Task: estimate the r²SCAN result for ZrPtGe(210) [Pnma].
Answer: surface energy γ 1.55 J/m^2

Q: What does r²SCAN give for SrCa₃Cu [P2₁/m]?
A: The r2SCAN product λ⟨ω²⟩ of EPC constant and mean square phonon frequency is 25 meV², the logarithmic average phonon frequency ω_log in r2SCAN is 8.4 meV and the thermodynamic critical field μ₀H_c(T = 0 K) is 0 mT.